| Crystal | Symmetry | Method | Result |
|---|---|---|---|
| In3 Sr2 | Cmce | r²SCAN | electrons per atom (filled shells, In 5s) 1.3; band centre from the Fermi level (filled shells, In 5s) -5.31 eV; electrons per atom (filled shells, In 5p) 2.6; band centre from the Fermi level (filled shells, In 5p) -2.04 eV |
| RbPaCl5 | C2/c | r2SCAN+rVV10 | electrons per atom (filled shells, Rb 4p) 6.0; band centre from the valence band top (filled shells, Rb 4p) -11.22 eV; electrons per atom (filled shells, Pa 6d) 2.1; electrons per atom (filled shells, Pa 5f) 1.8; band centre from the valence band top (filled shells, Pa 5f) -1.56 eV; electrons per atom (filled shells, Cl 3p) 5.4 |
| C₁₀H₁₄CdN₄O₄ | P1̄ | r2SCAN+rVV10 | electrons per atom (filled shells, Cd 4d) 10; band centre from the valence band top (filled shells, Cd 4d) -5.94 eV; electrons per atom (filled shells, C 2p) 2.7; band centre from the valence band top (filled shells, C 2p) -4.35 eV; electrons per atom (filled shells, O 2p) 4.8; band centre from the valence band top (filled shells, O 2p) -2.76 eV |
| Ba2Ag15Ga2 | R-3m | r²SCAN | electrons per atom (filled shells, Ga 4p) 2.5; band centre from the Fermi level (filled shells, Ga 4p) -2.98 eV |
| Cl2 O6 Te2 Zn3 | C2/m | r2SCAN+rVV10 | electrons per atom (filled shells, Zn 3d) 9.9; band centre from the valence band top (filled shells, Zn 3d) -4.77 eV; electrons per atom (filled shells, Te 5s) 1.3; band centre from the valence band top (filled shells, Te 5s) -8.74 eV; electrons per atom (filled shells, Te 5p) 1.9; band centre from the valence band top (filled shells, Te 5p) -4.54 eV |
| Eu1 Ge1 O8 P2 | C2/m | r²SCAN | electrons per atom (filled shells, Ge 4p) 0.6; band centre from the valence band top (filled shells, Ge 4p) -10.21 eV; electrons per atom (filled shells, P 3p) 0.9; band centre from the valence band top (filled shells, P 3p) -9.60 eV; electrons per atom (filled shells, O 2p) 4.6; band centre from the valence band top (filled shells, O 2p) -7.22 eV |
| Ag1 Mo2 O8 Rb3 | P3̄m1 | r²SCAN | electrons per atom (filled shells, O 2p) 4.8; band centre from the valence band top (filled shells, O 2p) -2.56 eV |
| As1 C2 V4 Zn1 | P6̄m2 | r²SCAN | electrons per atom (filled shells, V 3d) 4.0; band centre from the Fermi level (filled shells, V 3d) -2.68 eV; electrons per atom (filled shells, Zn 3d) 10; band centre from the Fermi level (filled shells, Zn 3d) -6.98 eV; electrons per atom (filled shells, C 2p) 3.3; band centre from the Fermi level (filled shells, C 2p) -4.58 eV |
| Au1 Nb2 Se4 | P3m1 | r2SCAN+rVV10 | electrons per atom (filled shells, Au 5d) 9.7; band centre from the Fermi level (filled shells, Au 5d) -3.83 eV; electrons per atom (filled shells, Nb 4d) 4.2; band centre from the Fermi level (filled shells, Nb 4d) -2.65 eV; electrons per atom (filled shells, Se 4p) 4.3; band centre from the Fermi level (filled shells, Se 4p) -3.47 eV |
| BaAg2GeF8 | P2/m | r²SCAN | electrons per atom (filled shells, Ag 4d) 9.9; band centre from the valence band top (filled shells, Ag 4d) -1.10 eV; electrons per atom (filled shells, Ba 5p) 5.9; band centre from the valence band top (filled shells, Ba 5p) -10.99 eV; electrons per atom (filled shells, Ge 4s) 0.5; band centre from the valence band top (filled shells, Ge 4s) -9.28 eV |
| C₁₂H₃₂Br₂NiO₄S₆ | P1̄ | r2SCAN+rVV10 | electrons per atom (filled shells, O 2p) 5.0; band centre from the valence band top (filled shells, O 2p) -4.32 eV; electrons per atom (filled shells, S 3p) 3.9; band centre from the valence band top (filled shells, S 3p) -3.78 eV; electrons per atom (filled shells, Br 4p) 5.7; band centre from the valence band top (filled shells, Br 4p) -1.28 eV |
| Br5 Cd1 K1 Sn1 | C2/c | r2SCAN+rVV10 | electrons per atom (filled shells, K 3p) 6.0; band centre from the valence band top (filled shells, K 3p) -13.24 eV; electrons per atom (filled shells, Cd 4d) 10; band centre from the valence band top (filled shells, Cd 4d) -8.33 eV; electrons per atom (filled shells, Sn 5s) 2.0; band centre from the valence band top (filled shells, Sn 5s) -5.05 eV |
| Au6 Mg1 Zn2 | P3̄m1 | r²SCAN | electrons per atom (filled shells, Au 5d) 9.8; band centre from the Fermi level (filled shells, Au 5d) -4.73 eV; electrons per atom (filled shells, Zn 3d) 10; band centre from the Fermi level (filled shells, Zn 3d) -7.75 eV |
| Cl6 Ga1 Sb1 | P2₁/c | r2SCAN+rVV10 | electrons per atom (filled shells, Ga 4s) 0.9; band centre from the valence band top (filled shells, Ga 4s) -7.95 eV; electrons per atom (filled shells, Ga 4p) 1.5; electrons per atom (filled shells, Sb 5s) 1.9; band centre from the valence band top (filled shells, Sb 5s) -6.76 eV; electrons per atom (filled shells, Sb 5p) 2.0 |
| Ag1 Au3 Ba2 Ge4 | P4̄m2 | r²SCAN | electrons per atom (filled shells, Ge 4s) 1.7; band centre from the Fermi level (filled shells, Ge 4s) -8.23 eV; electrons per atom (filled shells, Ge 4p) 3.2; band centre from the Fermi level (filled shells, Ge 4p) -2.78 eV |
| Cu1 Mn2 Pt5 | I4/mmm | r²SCAN | electrons per atom (filled shells, Mn 3d) 5.5; band centre from the Fermi level (filled shells, Mn 3d) -2.90 eV; electrons per atom (filled shells, Pt 5d) 9.0; band centre from the Fermi level (filled shells, Pt 5d) -3.39 eV; electrons per atom (filled shells, Cu 3d) 9.8; band centre from the Fermi level (filled shells, Cu 3d) -2.31 eV |